According to r2SCAN, the (100) surface of Cd3ZnTe4 (space group P-43m, No. 215) has a surface formation energy of 0.37 J/m^2.
At the r2SCAN level, the (100) surface of CuHg2InS4 (space group Pmn2_1, No. 31) shows a surface formation energy of 0.34 J/m^2.
According to r2SCAN, the (201) surface of MnFe2B (space group Pnma, No. 62) has a surface formation energy of 2.57 J/m^2.
At the r2SCAN level, the (312) surface of Ir5Sn7 (space group I4mm, No. 107) shows a surface formation energy of 1.24 J/m^2.
According to r2SCAN, the (116) surface of LiTa3Ru4 (space group I4/mmm, No. 139) has a surface formation energy of 2.85 J/m^2.
According to r2SCAN, the (113) surface of Ti4Re3Pd (space group P4/mmm) has a surface formation energy of 2.88 J/m^2.
At the r2SCAN level, the (101) surface of hafnium(IV) nitride (space group Pnma, No. 62) shows a surface formation energy of 1.86 J/m^2.
At the r2SCAN level, the (001) surface of BeGe20Si10N40 (space group Pm) (remark: may be polar) shows a surface formation energy of 1.87 J/m^2.
According to r2SCAN, the (331) surface of MgPdTe (space group F-43m, No. 216) has a surface formation energy of 0.76 J/m^2.
According to r2SCAN, the (111) surface of Zr2Ni2H5 (space group Amm2) (no spin) has a surface formation energy of 1.50 J/m^2.
According to r2SCAN, the (10-12) surface of ZrVC2 (space group P6_3/mmc, No. 194) has a surface formation energy of 2.03 J/m^2.
At the r2SCAN level, the (100) surface of L12 ScAl3 (space group Pm-3m) shows a surface formation energy of 1.44 J/m^2.
At the r2SCAN level, the (26-1) surface of Mo4Cr4Re4Si23 (space group C2) (no spin) (remark: may be polar) shows a surface formation energy of 2.13 J/m^2.
At the r2SCAN level, the (010) surface of BaCaH4 (space group P2_1/c, No. 14) shows a surface formation energy of 0.42 J/m^2.
According to r²SCAN+rVV10, the (01-15) surface of corundum-type gallium oxide has a surface formation energy of 1.84 J/m^2.
According to r2SCAN, the (1-10) surface of OsSi2P4 (space group P1) (remark: may be polar) has a surface formation energy of 1.34 J/m^2.
According to r2SCAN, the (001) surface of TiFeSi2 (space group Pbam) has a surface formation energy of 2.02 J/m^2.
At the r²SCAN+rVV10 level, the (10-14) surface of Cs4Mg3GeI12 (space group R-3m) shows a surface formation energy of 0.20 J/m^2.
At the r2SCAN level, the (001) surface of ZnAlMoO4 (space group P-4m2, No. 115) shows a surface formation energy of 1.42 J/m^2.
At the r²SCAN+rVV10 level, the (103) surface of Pd2Pt5Bi (space group I4/mmm, No. 139) shows a surface formation energy of 1.79 J/m^2.
At the r2SCAN level, the (11-1) surface of Eu2HoTaO6 (space group P2_1/c, No. 14) (remark: may be polar) shows a surface formation energy of 1.23 J/m^2.
According to r2SCAN, the (001) surface of ScIrZn (space group Cmcm) has a surface formation energy of 1.59 J/m^2.
At the r2SCAN level, the (110) surface of YVRu2 (space group P4/mmm) shows a surface formation energy of 1.68 J/m^2.
At the r²SCAN+rVV10 level, the (11-1) surface of CuMg2InSe4 (space group Cm, No. 8) shows a surface formation energy of 0.54 J/m^2.
According to r2SCAN, the (201) surface of CdZn2F6 (space group P4_2/mnm, No. 136) has a surface formation energy of 0.60 J/m^2.
At the r2SCAN level, the (211) surface of Sr2ScAsO6 (space group Fm-3m) shows a surface formation energy of 1.66 J/m^2.
According to PBEsol, the (211) surface of Li4Ta3W4Re3N16 (space group Amm2, No. 38) (remark: may be polar) has a surface formation energy of 2.25 J/m^2.
At the r2SCAN level, the (001) surface of VOsB4 (space group Pmma, No. 51) shows a surface formation energy of 2.84 J/m^2.
According to r2SCAN, the (30-31) surface of ScPd3 (space group P6_3/mmc, No. 194) has a surface formation energy of 1.71 J/m^2.
According to r2SCAN, the (010) surface of Rh2GeSb (space group Pmc2_1, No. 26) has a surface formation energy of 1.45 J/m^2.
At the r2SCAN level, the (130) surface of Dy3Ni3Cu (space group Cmcm, No. 63) (without spin polarization) shows a surface formation energy of 1.34 J/m^2.
According to r²SCAN+rVV10, the (100) surface of MgIn2SnN4 (space group Pmn21) has a surface formation energy of 1.84 J/m^2.